{"compound": "substrate-free HfO2 film with a thickness of 8 cation layers, cut parallel to the (010) plane of the polar Pca21 crystal", "system": "polar axis c, with 2 H2O taken up on each face per 26 Å² cell", "method": "one-shot HSE06 on r²SCAN+rVV10 orbitals and geometries", "remark": "not checked against measurements; sensitive to the arrangement of H", "ionisation potential shift relative to the clean slab (measured from the bulk valence band maximum, averaged over the two faces) [eV]": -0.56}
{"compound": "brookite TiO2(100) (Pbca, free-standing slab, 6 cation layers)", "system": "indexed on a 9.2 × 5.4 × 5.1 Å cell, with 1 H2O taken up on each face per 28 Å² cell", "method": "one-shot HSE06 on r²SCAN+rVV10 orbitals and geometries", "remark": "not checked against measurements; sensitive to the arrangement of H", "ionisation potential shift relative to the clean slab (measured from the bulk valence band maximum, averaged over the two faces) [eV]": -0.58}
{"compound": "substrate-free ZrO2 film with a thickness of 8 cation layers, cut parallel to the (100) plane of the polar Pca21 crystal", "system": "polar axis c, with 2 H2O taken up on each face per 26 Å² cell", "method": "one-shot HSE06 on r²SCAN+rVV10 orbitals and geometries", "remark": "not checked against measurements; sensitive to the arrangement of H", "ionisation potential shift relative to the clean slab (measured from the bulk valence band maximum, averaged over the two faces) [eV]": -1.50}
{"compound": "vacuum-separated Hf0.5Zr0.5O2 (-111) slab containing 5 cation layers and constructed from the monoclinic structure (space group P21/c)", "system": "Hf and Zr in alternate planes, with 2 × (O replaced by NH) on each face per 44 Å² cell", "method": "one-shot HSE06 on r²SCAN+rVV10 orbitals and geometries", "remark": "not checked against measurements; sensitive to the arrangement of H", "ionisation potential shift relative to the clean slab (measured from the bulk valence band maximum, averaged over the two faces) [eV]": -1.12}
{"compound": "freestanding (0001)-oriented α-Al2O3 (corundum structure, R-3c) film 8 cation layers thick", "system": "indexed on a 4.8 × 4.8 × 13.0 Å cell, with 1 NH3 taken up on each face per 20 Å² cell", "method": "one-shot HSE06 on r²SCAN+rVV10 orbitals and geometries", "remark": "not checked against measurements; sensitive to the arrangement of H", "ionisation potential shift relative to the clean slab (measured from the bulk valence band maximum, averaged over the two faces) [eV]": -3.92}
{"compound": "a free-standing (101) film of 6 cation layers cut from rutile (P42/mnm) GeO2", "system": "2×1 cell, with 2 HCl taken up on each face per 46 Å² cell", "method": "one-shot HSE06 on r²SCAN+rVV10 orbitals and geometries", "remark": "not checked against measurements; sensitive to the arrangement of H", "ionisation potential shift relative to the clean slab (measured from the bulk valence band maximum, averaged over the two faces) [eV]": 0.28}
{"compound": "a free-standing (110) film of 10 cation layers cut from zinc blende (F-43m) AlN", "system": "indexed on a 4.4 × 4.4 × 4.4 Å cell, 2×2 cell, with 5 H2O taken up on each face per 54 Å² cell", "method": "one-shot HSE06 on r²SCAN+rVV10 orbitals and geometries", "remark": "not checked against measurements; sensitive to the arrangement of H", "ionisation potential shift relative to the clean slab (measured from the bulk valence band maximum, averaged over the two faces) [eV]": 0.20}
{"compound": "free-standing β-Ga2O3 (100) slab (C2/m phase) with 6 cation layers", "system": "indexed on a 12.2 × 3.0 × 5.8 Å cell, 2×1 cell, with 2 × (O replaced by NH) on each face per 35 Å² cell", "method": "one-shot HSE06 on r²SCAN+rVV10 orbitals and geometries", "remark": "not checked against measurements; sensitive to the arrangement of H", "ionisation potential shift relative to the clean slab (measured from the bulk valence band maximum, averaged over the two faces) [eV]": -1.51}